First-principles data

compound & space group & case & method & remark & result \\
\hline
Ba4Ca5 & I4/mmm & neutral Ca interstitial, 27-atom cell & DFT (r2SCAN) & - & largest shift of a host atom 1.630 Å \\
TiGaF5 & C2/c & - & DFT-PBEsol & - & lattice constant a 8.469 Å; lattice constant b 7.461 Å; lattice constant c 7.508 Å \\
rubidium thallium sulfide (RbTlS$_{5}$) & Cm & - & hybrid DFT (HSE06) & - & calculated widest gap near the Fermi level 2.539 eV; calculated gap between filled and empty levels 2.539 eV \\
intermetallic Ti$_{5}$MoMn$_{6}$ (001) & Immm & 18.7 Å slab & PET-OMat-S (machine-learned potential) & - & surface energy 2.24 J/m² \\
Mo$_{3}$SnS$_{5}$Se$_{3}$ & P3m1 & neutral S monovacancy (V$_{\mathrm{S}}$) (site 4 of 5), 36-atom supercell & HSE12s & doubtful: the cells may differ in a second way, such as a distortion that only some of them made, so their differences needn't come from the stated change & calculated widest gap near the Fermi level 0.266 eV; calculated gap between filled and empty levels 0.266 eV \\
intermetallic MgIr$_{2}$Sn$_{2}$ & P2/c & substitutional Al impurity at the Sn site (Al$_{\mathrm{Sn}}$) (4-fold site), 1/12 substitution & DFT (r2SCAN) & - & lattice constant a 4.301 Å; lattice constant b 9.803 Å; lattice constant c 6.159 Å; mean distance from the doped site to its 4 nearest neighbours 2.617 Å; change in volume per atom -1.217 % \\
L12 VPd$_{3}$ & - & - & DFT (LDA) & doubtful: the average over energy may be far from the value at the Fermi level itself, and can even change the other way & density of states within about 0.4 eV of the Fermi level 0.993 states/eV per atom; spin polarisation near the Fermi level 72.40 % \\
intermetallic Ag$_{3}$In (0001) & P6$_{3}$/mmc & 9.5 Å slab & DFT (LDA) & - & density of states within about 0.2 eV of the Fermi level 0.382 states/eV per atom \\
barium hafnium molybdenum oxide (Ba$_{2}$HfMoO$_{6}$) & Fm$\bar{3}$m & neutral Mo antisite on the Hf site (Mo$_{\mathrm{Hf}}$), 40-atom supercell & OFR2 & doubtful & density of states within about 0.4 eV of the Fermi level 0.347 states/eV per atom; spin polarisation near the Fermi level 50.45 %; net spin moment of the cell 5.562 μB; largest spin moment on one atom 1.491 μB \\
Ag$_{2}$AsS$_{3}$ (010) & Imm2 & 17.1 Å slab & hybrid DFT (HSE06) & - & calculated band gap 0.00 eV \\
silver aluminum telluride (AgAl$_{2}$Te$_{4}$) & P$\bar{4}$2m & neutral Ag monovacancy (V$_{\mathrm{Ag}}$), supercell size: 28 atoms, reference: pure elements & hybrid DFT (HSE06) & doubtful: it includes the strain energy of another functional's geometry & formation energy -0.68 eV \\
silver zinc gallium selenide (AgZn$_{2}$GaSe$_{4}$) & Pm & substitutional Ge impurity at the Ga site (Ge$_{\mathrm{Ga}}$), 1/4 substitution & DFT (r2SCAN) & - & substitution energy 1.66 eV \\
intermetallic MgYZn$_{4}$ & P6/mmm & - & MS-PBEl & - & density of states within about 0.4 eV of the Fermi level 0.459 states/eV per atom \\
Ge$_{5}$Si$_{2}$C & Pm & neutral C monovacancy (V$_{\mathrm{C}}$), 32-atom supercell & DFT-PBEsol & - & density of states within about 0.4 eV of the Fermi level 0.203 states/eV per atom \\
MnSe & Amm2 & - & DFT-PBEsol & - & largest spin moment on one atom 3.621 μB \\
V2GaC & P63/mmc & Al substituting for V, 1 in 16 & BEEF-vdW & - & density of states within about 0.4 eV of the Fermi level 0.583 states/eV per atom \\
fully lithiated graphite (LiC$_{6}$) & - & - & DFT-PBEsol & - & volume 8.4 Å³ per atom \\
zinc copper nickel selenide (ZnCu$_{4}$NiSe$_{8}$) & R3m & - & WC & doubtful: it includes the strain energy of another functional's geometry & formation energy -0.04 eV per atom \\
Rb$_{2}$IrO$_{2}$F$_{4}$ (110) & C2/m & 20.7 Å slab & hybrid DFT (HSE06) & - & ionization energy 5.36 eV \\
Sc5C & R-3m & - & hybrid DFT (HSE06) & - & density of states within about 0.2 eV of the Fermi level 1.015 states/eV per atom \\
NpAl2 & Fd-3m & Sr substituting for Np, 25% Sr & DFT-PBEsol & - & density of states within about 0.4 eV of the Fermi level 1.664 states/eV per atom; spin polarisation near the Fermi level 67.98 %; net spin moment of the cell 12.75 μB; largest spin moment on one atom 3.725 μB \\
SrAg$_{2}$SbAs (100) & P4/nmm & 4.6 Å slab & HISS & - & work function 4.52 eV \\
intermetallic FeIr$_{2}$Ni$_{8}$ (110) & C2/m & 3.4 Å slab & DFT (r2SCAN) & - & magnetic moment 1.12 μB per atom \\
Sc$_{5}$CN$_{4}$ & I4/m & - & DFT-PBEsol & - & density of states within about 0.2 eV of the Fermi level 0.306 states/eV per atom; shear modulus (Hill average) 139.1 GPa; Young's modulus (Hill average) 339.2 GPa; elastic constant C11 381.4 GPa; elastic constant C12 108.8 GPa; elastic constant C13 109.9 GPa \\
Cu2HgSnSe2Te2 & C2 & In substituting for Sn, 16.7% In & DFT (r2SCAN) & - & density of states within about 0.4 eV of the Fermi level 0.277 states/eV per atom \\
BaSrBiF2 & I4mm & (100) surface, 8.2 Å film & hybrid DFT (HSE06) & - & work function 2.75 eV \\
B2 cobalt monoaluminide & Pm$\bar{3}$m & substitutional Sb impurity at the Co site (Sb$_{\mathrm{Co}}$), 1/16 substitution & DFT (r2SCAN) & - & spin polarisation near the Fermi level 25.71 %; largest spin moment on one atom 0.852 μB \\
platinum boride (Pt$_{2}$B) & P6$_{3}$/mmc & substitutional F impurity at the B site (F$_{\mathrm{B}}$), 1/8 substitution & DFT (r2SCAN) & - & substitution energy 0.91 eV \\
intermetallic NbW$_{3}$Mo$_{2}$ (110) & Imma & 8.1 Å slab & r²SCAN+SOC & - & work function 4.03 eV \\
antimony thiophosphate (110) & C222$_{1}$ & 10.9 Å slab & DFT-PBEsol & doubtful: the cells may differ in a second way, such as a distortion that only some of them made, so their differences needn't come from the stated change & calculated band gap 1.80 eV \\
Ca$_{4}$Sb$_{2}$N (100) & I4/mmm & 7.1 Å slab & DFT (LDA) & doubtful: it includes the strain energy of another functional's geometry & surface energy 0.88 J/m² \\
intermetallic V$_{5}$Cr$_{3}$ (110) & P4/mmm & 6.1 Å slab & DFT (r2SCAN) & - & work function 4.86 eV \\